Computed values

Crystal & Symmetry & Method & Average effective mass of holes [m₀] & DOS effective mass of electrons m_de [m₀] & Minimum directional electron effective mass [m₀] & Heaviest principal electron mass [m₀] & Vertical energy gap from the conduction band edge to the next band up [eV] & Density of states effective mass of holes m_dh [m₀] \\
\hline
SnGe₂O₆ & C2/m, monoclinic & a calculation of effective masses (r2SCAN on HSE06's structure, without spin-orbit coupling) & 3.32 & 0.28 & 0.24 & 0.34 & 2.95 & 3.87 \\